First-principles data

Calculations on the removal of one surface atom as SiCl2(g) on silicon (110) surface, fully hydrogen-terminated with one H per top Si atom, after adsorbing 1.6 HCl per nm² (1.25 nm² cell) with HSE06//r2SCAN+rVV10 (remark: not checked against measurements; a rebuilt layer, which a real surface needn't reach; an upper bound) yield a removal energy (at the easiest site found, with any ligands taken from the surface) of 1.54 eV.